Simulation summary

fivefold site on the (01-12) surface of GaF3, reaction Ga(py)* + pyridine(g) → Ga(py)2* (py = pyridine) at a top Ga atom (originally bonded to 5 F), A = 2.01 nm² per surface cell / RPBE//r²SCAN+rVV10 (remark: not checked against measurements; a state may be metastable) / reaction energy of the ligand's uptake 0.68 eV